Calculated properties

Crystal & System & Theory & Remark & Energy difference ΔE with respect to the equivalent polar-film capacitor [meV per formula unit] & Share of the energy relative to the polar capacitor due to the two interfaces and the electric field [J/m^2] \\
\hline
shorted MIM capacitor with a monoclinic (P21/c) ZrO2(001) dielectric and Ir(110) electrodes & 8 cation planes thick, polar-phase lattice imposed, twofold axis a aligned with the polar phase's long axis, fcc iridium strained to the film, atomically sharp single-domain model & r²SCAN+rVV10 & not checked against measurements & -24 & 0.06 \\